Simulation summary

HSE gives NaLi2Tl3Br6 (C2/m) a calculated band gap Eg of 3.0 eV.
HSE gives FrMo2O6 (Fd-3m) a calculated band gap Eg of 0.0 eV.
GW (G0W0 from r²SCAN) predicts that ordered ZnTe0.125Se0.875 (F-43m) has a calculated band gap Eg of 2.4 eV.
HSE gives Na2TlCrF8 (Cmmm) a calculated band gap Eg of 3.3 eV.
r²SCAN predicts that Ca4Nb2O9 (P2_1/c) has a calculated band gap Eg of 3.6 eV.
HSE predicts that EuV2PoO8 (I-4m2) (remark: HSE06 closes the semilocal gap, though in our runs on magnetic salts it nearly always widened so narrow a gap, so its electrons may have settled in another state) has a calculated band gap Eg of 0.0 eV.
r²SCAN+rVV10 gives USn2S5 (C2/c) a calculated band gap Eg of 0.4 eV.
HSE gives Ag2CuIBr2 (Cmc2_1) a calculated band gap Eg of 2.2 eV.
HSE gives BVO (BiVO4) (Pbcn) a calculated band gap Eg of 3.7 eV.
HSE predicts that Pb2FePuO8 (Cmmm) has a calculated band gap Eg of 2.3 eV.
When La3Ga (Pm-3m) is measured, the band gap is 0 eV (Cu3Au type, a metal, no gap). r²SCAN predicts that La3Ga (Pm-3m) has a calculated band gap Eg of 0.0 eV.
HSE gives RbLuSe2 (P6_3/mmc) a calculated band gap Eg of 2.8 eV.